DFT results

crystal  system  theory  remark  ETS − EIS, with the adsorbed reactant as initial state [eV]
conversion of the ring species cyclo[CH(O)CHCHCHCH]* to cyclo[CCHCH(O)CHCH]* with release of H* onto Ru(10-11)  -  rev-vdW-DF2  this method missed its lab check  0.61
decomposition of surface-bound HCOOH to surface-bound COOH and H on Mo(110) with 6.2 coadsorbed O atoms per nm²  simulation cell of 1.12 nm² in the surface plane  r2SCAN+rVV10//rev-vdW-DF2  the same calculation in rev-vdW-DF2 missed its lab check on clean surfaces' barriers; the layer rearranges into a higher form than its reference, and a lower one may exist; the barrier may be too high, as the path starts above the reactants' lowest state  0.39